DFT results

formula & case & method & remark & result \\
\hline
amorphous Hf$_{0.1}$Si$_{0.9}$O$_{2}$/GaP & - & r2SCAN with hybrid band edges & a learned potential made the glass; this method failed its lab check & conduction-edge offset (Hf0.1Si0.9O2 relative to GaP) 2.762 eV; valence-edge offset (hole barrier) 4.133 eV \\
Zr3Cu4Si2 on AlN(000-1) & - & r²SCAN & - & specific interfacial energy 1.75 J/m² \\
Nb$_{2}$O$_{5}$ (111) (C2/c)/CdS (11$\bar{2}$0) (P6$_{3}$mc) & - & r2SCAN+rVV10 with HSE06 band edges & - & barrier height for holes going from Nb$_{2}$O$_{5}$ to CdS -1.43 eV; barrier height for electrons going from CdS to Nb$_{2}$O$_{5}$ 0.48 eV \\
diamond (111)–Ir$_{2}$Si interface & - & r2SCAN with HSE06 band edges & this method failed its lab check & E$_{c}$ − E$_{F}$ at the interface 4.69 eV; E$_{F}$ − E$_{v}$ at the interface 0.61 eV \\
Cl interstitial at the C54-TiSi$_{2}$(111)/Si(001) interface & 1.12 x 10^14 cm^-2 & r²SCAN & another sort of site lies lower; a lone dopant may differ; an idealized interface; this method failed its lab check & energy difference, interstitial in the Si interior minus principal interface site 2.83 eV; interstitial site energy at the interface, referenced to the main interface site 0.00 eV; E(X_Si, second atomic layer, C54-TiSi$_{2}$) − E(main interface site) -0.27 eV; interstitial site energy in the bulk-like region of C54-TiSi$_{2}$ with respect to the main interface site 4.91 eV; energy required to move the impurity from the main interface site to a substitutional Si site in bulk C54-TiSi$_{2}$ 1.60 eV \\
AlGaAs$_{2}$ (001)–CaSi interface & - & r²SCAN & - & specific interfacial energy -0.45 J/m² \\
Ga$_{0.625}$In$_{0.375}$As–InP$_{0.375}$As$_{0.625}$ heterointerface, coherently strained to (001)-oriented InP & - & HSE06 + SOC & - & barrier height for electrons going from Ga0.625In0.375As to InP0.375As0.625 0.003 eV; barrier height for holes going from Ga0.625In0.375As to InP0.375As0.625 0.093 eV; calculated energy gap of Ga0.625In0.375As 0.602 eV; calculated energy gap of InP0.375As0.625 0.697 eV \\
Aea2 Si2CN4(100) on P63/mmc Ru(0001) & - & r2SCAN+rVV10 & an idealized interface; this method failed its lab check & clamped-ion inverse interface capacitance -2.7 m²/F; EOT increase with ions held fixed -0.9 angstrom \\
6H-SiC (000$\bar{1}$)–VPt$_{2}$ interface & - & r2SCAN with HSE06 band edges & this method failed its lab check & E$_{c}$ − E$_{F}$ at the interface 0.74 eV; E$_{F}$ − E$_{v}$ at the interface 2.17 eV \\
Si (100)–Zr$_{2}$Si interface, with P segregation & - & r2SCAN with HSE06 band edges & this method failed its lab check & E$_{c}$ − E$_{F}$ at the interface 0.35 eV; E$_{F}$ − E$_{v}$ at the interface 0.77 eV \\
Pt$_{2}$Ge$_{3}$ (100) (Pnma) deposited on Sc$_{2}$O$_{2}$S (0001) (P6$_{3}$/mmc) & - & r2SCAN+rVV10 & this method failed a lab check: work of separation & ideal work of separation (W$_{sep}$) 0.97 J/m² \\
Fm-3m MgSe(100) on P4/nmm LiOH(001) & - & r2SCAN+rVV10 & - & ideal work of separation (W$_{sep}$) 0.33 J/m²; shortest film–substrate distance 2.04 angstrom; interface dipole potential step ΔV 2.14 eV \\
P42/mnm MoO2(101) on R-3c Ti2O3(01-12) & - & r2SCAN+rVV10 & - & ideal work of separation (W$_{sep}$) 3.46 J/m²; shortest film–substrate distance 1.88 angstrom \\
amorphous Be$_{0.9}$P$_{0.1}$O$_{1.15}$/4H-SiC & - & r²SCAN & a learned potential made the glass & dielectric film density 2.327 g/cm3; electronic dielectric constant of the gate insulator 2.501 \\
GdVO$_{4}$ (100) (I4$_{1}$/amd) deposited on Cd$_{2}$GeAs$_{4}$ (100) (Pnma) & - & r2SCAN+rVV10 & - & ideal work of separation (W$_{sep}$) 0.60 J/m²; shortest film–substrate distance 2.45 angstrom; interface dipole potential step ΔV -0.03 eV \\
amorphous B$_{0.8}$Si$_{0.2}$O$_{1.6}$/4H-SiC & - & r2SCAN with hybrid band edges & a learned potential made the glass & valence-edge offset (hole barrier) 3.493 eV \\
bilayer with In2Se3-oct on top of WSTe & - & HSE06 with r2SCAN's spin-orbit shift & unreliable, as it has next to no gap & calculated energy gap of WSTe 1.649 eV; calculated energy gap of In$_{2}$Se$_{3}$-oct 1.504 eV \\
C in place of Ge or Si at the interface of Si0.5Ge0.5 on Ge(001) & 0.78×10¹⁴ per cm² & r²SCAN & the alloy is an ordered stand-in & ΔE$_{seg}$ (bulk Ge → interface) -0.17 eV; dopant energy at the interface relative to that in bulk Si$_{0.5}$Ge$_{0.5}$ -0.01 eV; change in the band discontinuities (Si$_{0.5}$Ge$_{0.5}$ minus germanium) 0.00 eV \\
β-Al$_{0.75}$In$_{0.5}$Ga$_{0.75}$O$_{3}$–β-Ga$_{2}$O$_{3}$ heterointerface, coherently strained to (010)-oriented β-Ga$_{2}$O$_{3}$ & - & a dielectric-dependent hybrid + SOC & - & barrier height for electrons going from β-Al$_{0.75}$In$_{0.5}$Ga$_{0.75}$O$_{3}$ to β-Ga$_{2}$O$_{3}$ 0.027 eV; calculated energy gap of β-Al$_{0.75}$In$_{0.5}$Ga$_{0.75}$O$_{3}$ 4.960 eV; calculated energy gap of β-Ga$_{2}$O$_{3}$ 5.041 eV \\
AlN (0001)–TaNi$_{2}$Ga interface & - & r²SCAN & - & specific interfacial energy 2.24 J/m² \\
Ga0.625In0.375Sb–Ga0.125Al0.875Sb heterointerface, coherently strained to (001)-oriented Ga0.125Al0.875Sb & - & HSE06 + SOC & - & barrier height for electrons going from Ga0.625In0.375Sb to Ga0.125Al0.875Sb 0.658 eV; barrier height for holes going from Ga0.625In0.375Sb to Ga0.125Al0.875Sb 0.503 eV; calculated energy gap of Ga0.625In0.375Sb 0.309 eV; calculated energy gap of Ga0.125Al0.875Sb 1.470 eV \\
BaSiO$_{3}$ (001) (P2$_{1}$2$_{1}$2$_{1}$)/AlInP$_{2}$ (001) (P$\bar{4}$m2) [zincblende (100)] & - & r2SCAN+rVV10 with HSE06 band edges & - & barrier height for holes going from BaSiO$_{3}$ to AlInP$_{2}$ -3.02 eV; barrier height for electrons going from AlInP$_{2}$ to BaSiO$_{3}$ 1.26 eV \\
V (110)/SnO$_{2}$ (100) interface & - & r2SCAN+rVV10 & the interface didn't stay intact & separation between the metal and substrate slabs 1.13 angstrom \\
AlInAs$_{2}$ (100) (P$\bar{4}$m2) [zincblende (110)]/GaAs (110) (F$\bar{4}$3m) & - & r2SCAN+rVV10 with dielectric-dependent hybrid r2SCAN band edges & not checked against measurements & barrier height for holes going from AlInAs$_{2}$ to GaAs -0.14 eV; barrier height for electrons going from GaAs to AlInAs$_{2}$ 0.10 eV \\
Pnma NiGe(001) on P42/nmc HfO2(100) & - & r2SCAN+rVV10 & this method failed a lab check: work of separation & ideal work of separation (W$_{sep}$) 1.48 J/m² \\
H-terminated diamond (100)–PdCu interface & - & r2SCAN with HSE06 band edges & this method failed its lab check & E$_{c}$ − E$_{F}$ at the interface 4.90 eV; E$_{F}$ − E$_{v}$ at the interface 0.39 eV \\
β-Ga$_{2}$O$_{3}$ (100)–PdZn interface & - & r²SCAN & - & specific interfacial energy 1.44 J/m² \\
TaSb$_{2}$ (20$\bar{1}$) (C2/m) on ZrSiO$_{4}$ (110) (I4$_{1}$/amd) & - & r2SCAN+rVV10 with HSE06 band edges & this method failed a lab check: a barrier's change between two metals on one substrate & E$_{c}$ − E$_{F}$ at the interface 1.91 eV; E$_{F}$ − E$_{v}$ at the interface 4.58 eV \\
TaN (100) (Fm$\bar{3}$m) deposited on Tl$_{2}$BeF$_{4}$ (001) (Pnma) & - & r2SCAN+rVV10 & this method failed a lab check: work of separation & ideal work of separation (W$_{sep}$) 0.81 J/m² \\
BiOCl (001) (P4/nmm)/MgTe$_{2}$ (110) (Pa$\bar{3}$) & - & r2SCAN+rVV10 with HSE06 band edges & - & barrier height for holes going from BiOCl to MgTe$_{2}$ -2.99 eV \\
AlGaN$_{2}$ (10$\bar{1}$0)–Nb$_{2}$AlC interface & - & r²SCAN & - & specific interfacial energy -0.20 J/m² \\
AcBr$_{3}$ (10$\bar{1}$1) (P6$_{3}$/m) deposited on KLuS$_{2}$ (10$\bar{1}$4) (R$\bar{3}$m) & - & r2SCAN+rVV10 & - & ideal work of separation (W$_{sep}$) 0.44 J/m²; shortest film–substrate distance 2.86 angstrom; interface dipole potential step ΔV 0.72 eV \\